DFT results

aqueous [AsO2(C6H4O2)]³⁻, trigonal pyramidal, singlet, ligand bound by 1 phenolic O; ligand, in any protonation state: catecholate
functional: B3LYP-D4/C-PCM with no outer waters
ZPVE: 235.5 kJ mol⁻¹
ligancy of As: 3